Simulation summary

Compound; Space group; Case; Method; Remark; Calculated E_g [eV]; measured
ScNb2Si; P4/mmm; lattice fixed to that of ScNb2Al; HISS; -; 0.00; -
Cd5MgS4Te2; P3m1; -; M06-SX; -; 0.80; -
Gd3ScO; Pm-3m; ε_biax = +1.2% in the (001) plane; rMS-RPBEl; not the ground state; 0.00; -
Ti2Nb2N3; I4/mmm; -; HSE06; -; 0.00; -
Ag3NbSe2Te2; Cmm2; -; GW (G0W0 from r2SCAN); -; 2.05; -
AlLaAgIn; F-43m; on the lattice of MgLaAgIn; HSE06; -; 0.00; -
Hf2AgIn; P4/mmm; -; HISS; -; 0.00; -
InN; F-43m; +1.2% uniaxial strain along [111]; optB88-vdW; -; 0.00; unstrained InN (zincblende, F-43m): band gap 0.61 eV (direct)